DFT results

Bismuth on the tin site (site 2 of 2) in PbSn2O3 (lead tin oxide) in P21/m (1 in 8) was studied in r2SCAN (remark: doubtful: it includes the strain energy of another functional's geometry), where its ΔE_sub equals 1.6 eV.